The (10-11) surface of La3ZnN (No. 167) (half a layer of N termination above La) was studied in r2SCAN+rVV10, where its E_surf equals 1.19 J m-2. The (101) surface of Sr3In2O6 (No. 139) (InO termination above O) was studied in DFT (r2SCAN), where its E_surf equals 0.74 J m-2. Within DFT (r2SCAN), the (0001) surface of SnNb3S6 (No. 182) (half a layer of Sn termination above 3 S) is found to have an E_surf of 0.18 J m-2. Within r2SCAN+rVV10, the (10-110) surface of strontium subnitride (No. 166) (Sr termination above N) is found to have an E_surf of 0.53 J m-2.